First-principles data

Task: estimate the r2SCAN+rVV10 result for the band of the up-and-down vibration of H bonded to three Mo (mixed with the in-plane vibration of H bonded to three Mo; one mode per cell) at the reacting site before the step NMe2* + H* → HNMe2 (earlier: HNMe2 dissociates at a bond to H) on clean Mo(110) (1.1 nm² surface cell) (remark: such values missed their lab check in r2SCAN+rVV10).
Answer: vibrational frequency in the harmonic approximation 1213 cm⁻¹ and vibrational wavenumber in the harmonic approximation with hydrogen exchanged for deuterium 858 cm⁻¹

Task: estimate the r2SCAN result for an O atom (bonded to 2 Ga; to 2 Ga and 1 Zn without the defect; 1.78 Å from the defect) at interstitial H (charge +1; as a hydroxyl; nearest metals Ga at 2.4 Å, Ga at 2.4 Å, Ga at 2.6 Å, Ga at 2.9 Å and Ga at 2.9 Å) in amorphous gallium-zinc oxide (2:1 Ga:Zn) (remark: not checked against measurements; a learned potential made the glass; includes a lasting rearrangement of the glass; without the cell's charged background, about 0.2 eV higher per unit of positive charge; with the core hole its sign may differ).
Answer: initial-state chemical shift of the O 1s binding energy from its mean in the defect-free film -0.20 eV and initial-state O 1s core-level shift (CLS) from the same atom's binding energy in the pristine structure -0.41 eV

Q: What does rev-vdW-DF2 give for the RuAl(110) slab with one S atom substituted at the Ru site 2.1 Å below its Al/Ru-terminated surface?
A: The S height above the topmost atoms of the clean surface is -1.53 Å, the S displacement from the ideal lattice site is 0.78 Å, the nearest S–Ru separation is 2.33 Å, the nearest S–Al separation is 2.53 Å, the Bader effective charge of S is -0.88 e and the largest atomic displacement in the host lattice is 0.71 Å.

Task: estimate the HSE06 result for I_{As} in Al4Sb3As (P-43m, #215) (chemically ordered alloy) (remark: a further charge may be stable).
Answer: maximum stable charge state 2 e and lowest stable charge state 0.00 e

Task: estimate the r2SCAN on HSE06 geometries result for the N_{O}-Hf_{Zr} associate in m-ZrO2 (charge 0, spin 1/2, on the O site with 3 Zr at a mean 2.09 Å, about C1 symmetry, nucleus: Zr with 6 O at 2.04 to 2.27 Å and 1 N at 2.20 Å, 2.2 Å from the atom with the most spin) (remark: this charge is never the stable one; the isotropic part is numerically unsure by about 3 MHz; the isotropic part lacks core polarization; in a test radical the isotropic part was over 25% off the all-electron value).
Answer: isotropic component of the ⁹¹Zr hyperfine tensor 10.9 MHz

Task: estimate the PBEsol on HSE06 geometries result for Ni_{Sn} in tetragonal rutile SnO2 (charge -1, spin 3/2, about D2h symmetry, nucleus: Ni with 6 O at 2.00 to 2.03 Å, part of the defect and with the most spin) (remark: not checked against measurements; the ground state is unsure).
Answer: eQV_zz/h for ⁶¹Ni -53.3 MHz

Q: What does HSE06 ΔSCF on r2SCAN+rVV10 geometries give for an O atom (in C12H28HfO4; bonded to C and Hf, and to Si of the surface) of reacted Hf(OiPr)4 (split into C9H21HfO3 (on O) and C3H7O (on Si)) on amorphous SiO2 bearing 4.1 silicon-bound CH3 groups per square nanometer (surface coverage 0.34 nm⁻²) (remark: its lab check passed, but had no case like this; one small patch, and a learned potential made the glass; other products may be lower)?
A: The EB(O 1s) (adsorbate-free surface E_vac = 0, calibrated to one experimental line) is 537.60 eV and the O 1s core-level shift with respect to the substrate line is 0.32 eV.

Task: estimate the PBEsol ΔSCF on r2SCAN geometries result for a Bi substitutional on Al in rhombohedral lanthanum aluminate (charge 0, atom: O with 1 Al at 1.78 Å, 1 Bi at 2.20 Å and 4 La at 2.40 to 3.26 Å, 2.2 Å from the defect) (remark: such values missed their lab check).
Answer: O 1s core-level shift (CLS) referenced to the ideal bulk crystal -0.53 eV